Simulation summary

ordered SnS$_{1.5}$Te$_{0.25}$Se$_{0.25}$ in Pm / HSE06 (remark: doubtful: it includes the strain energy of another functional's geometry) / energy relative to the composition-weighted average of Sn$_{2}$S$_{3}$Se and Sn$_{2}$S$_{3}$Te in their P21/m forms -1.385 meV/atom